First-principles data

Q: What does r²SCAN give for the Cr-Ni-Rh compound CrNi2Rh3 [Cmmm]?
A: The volume per atom is 12.7 Å³ per atom.

Q: What does r2SCAN+U+rVV10 give for the thallium iron bromide TlFeBr4 [Pnna]?
A: The Fe spin moment magnitude (with SOC) is 3.88 Bohr magnetons.

Q: What does r²SCAN give for the Zr-Pd compound Zr9Pd11 [I4/m]?
A: The shortest Zr–Pd distance is 2.73 angstrom.

Q: What does r²SCAN give for the La-Ru-In compound LaRuIn4 [Cmcm]?
A: The ħω_p is 3.77 eV, the root mean square (RMS) electron velocity on the Fermi surface is 5.38 ×10⁵ m/s, the ρ_0 × λ is 19.9 ×10⁻¹⁶ Ω m², the minimum unscreened plasma frequency is 2.95 eV, the maximum plasma energy ħω_p is 4.80 eV and the ρλ product along the best axis is 11.9 ×10⁻¹⁶ Ω m².